Computed values

When the AcO_x-layered amorphous SiO2/largely crystalline HfO2 stack at a cation areal density of 3.6×10¹⁴ cm⁻² is calculated with DFT-r2SCAN (remark: a learned potential made the glass; this method failed its lab check), the change in threshold voltage is -0.321 V, the added thickness is 1.689 Å and the formation energy E_f per cation (crystalline oxide reference) is -0.985 eV. When SiO2(amorphous)/HfO2(largely crystalline) with a layer of 75% Ba–25% La mixed oxide is calculated with DFT-r2SCAN (remark: a learned potential made the glass), the change in threshold voltage is -1.266 V, the added thickness is 3.085 Å and the formation energy E_f per cation (crystalline oxide reference) is -1.211 eV. When SiO2(amorphous)/HfO2(largely crystalline) with a layer of 75% Ba–25% Yb mixed oxide is calculated with DFT-r2SCAN (remark: a learned potential made the glass), the change in threshold voltage is -1.179 V, the added thickness is 2.938 Å and the formation energy E_f per cation (crystalline oxide reference) is -1.099 eV. We ran DFT-r2SCAN on SiO2(amorphous)/HfO2(largely crystalline) with a layer of 75% Al–25% Li mixed oxide (remark: a learned potential made the glass) and found that its change in threshold voltage is -0.305 V, its added thickness is 1.710 Å and its formation energy E_f per cation (crystalline oxide reference) is 0.086 eV. When amorphous SiO2/largely crystalline HfO2 with an oxide layer of 75% Zr and 25% Nd is calculated with DFT-r2SCAN (remark: a learned potential made the glass), the change in threshold voltage is -0.208 V, the added thickness is 2.674 Å and the formation energy E_f per cation (crystalline oxide reference) is 0.177 eV. When SiO2(amorphous)/HfO2(largely crystalline) with a layer of 75% Ge–25% Pa mixed oxide is calculated with DFT-r2SCAN (remark: a learned potential made the glass), the change in threshold voltage is -0.126 V, the added thickness is 2.863 Å and the formation energy E_f per cation (crystalline oxide reference) is 0.304 eV. We ran DFT-r2SCAN on SiO2(amorphous)/HfO2(largely crystalline) with a layer of 50% Bi–50% La mixed oxide (remark: a learned potential made the glass) and found that its change in threshold voltage is -0.727 V, its added thickness is 3.036 Å and its formation energy E_f per cation (crystalline oxide reference) is -0.474 eV. We ran DFT-r2SCAN on the CaO_x-layered amorphous SiO2/largely crystalline HfO2 stack at a cation areal density of 3.6×10¹⁴ cm⁻² (remark: a learned potential made the glass; this method failed its lab check) and found that its change in threshold voltage is -0.455 V, its added thickness is 1.026 Å and its formation energy E_f per cation (crystalline oxide reference) is -0.793 eV. We ran DFT-r2SCAN on amorphous SiO2/largely crystalline HfO2 with an oxide layer of 75% Y and 25% Mg (remark: a learned potential made the glass) and found that its change in threshold voltage is -0.417 V, its added thickness is 2.298 Å and its formation energy E_f per cation (crystalline oxide reference) is -0.009 eV. When SiO2(amorphous)/HfO2(largely crystalline) with a layer of 75% Sn–25% W mixed oxide is calculated with DFT-r2SCAN (remark: a learned potential made the glass), the change in threshold voltage is -0.111 V, the added thickness is 3.193 Å and the formation energy E_f per cation (crystalline oxide reference) is 0.638 eV. We ran DFT-r2SCAN on the CeO_x-layered amorphous SiO2/largely crystalline HfO2 stack at a cation areal density of 10.9×10¹⁴ cm⁻² (remark: a learned potential made the glass; this method failed its lab check) and found that its change in threshold voltage is -0.742 V, its added thickness is 4.486 Å and its formation energy E_f per cation (crystalline oxide reference) is 0.563 eV. We ran DFT-r2SCAN on amorphous SiO2/largely crystalline HfO2 with an oxide layer of 50% Mg and 50% Zr (remark: a learned potential made the glass) and found that its change in threshold voltage is -0.186 V, its added thickness is 2.040 Å and its formation energy E_f per cation (crystalline oxide reference) is 0.220 eV. We ran DFT-r2SCAN on amorphous SiO2/largely crystalline HfO2 with a mixed oxide layer of 50% Ra and 50% Zr at 10.9×10¹⁴ cations/cm² (remark: a learned potential made the glass; this method failed its lab check) and found that its change in threshold voltage is -0.946 V, its added thickness is 4.781 Å and its formation energy E_f per cation (crystalline oxide reference) is -0.462 eV. When SiO2(amorphous)/HfO2(largely crystalline) with a layer of 50% C–50% Ca mixed oxide is calculated with DFT-r2SCAN (remark: a learned potential made the glass), the change in threshold voltage is -0.777 V, the added thickness is 2.792 Å and the formation energy E_f per cation (crystalline oxide reference) is -0.483 eV. We ran DFT-r2SCAN on amorphous SiO2/largely crystalline HfO2 with an oxide layer of 75% Te and 25% Zr (remark: a learned potential made the glass) and found that its change in threshold voltage is -0.697 V, its added thickness is 3.362 Å and its formation energy E_f per cation (crystalline oxide reference) is -0.151 eV. When amorphous SiO2/largely crystalline HfO2 with an oxide layer of 75% Sc and 25% Gd is calculated with DFT-r2SCAN (remark: a learned potential made the glass), the change in threshold voltage is -0.302 V, the added thickness is 2.237 Å and the formation energy E_f per cation (crystalline oxide reference) is 0.134 eV.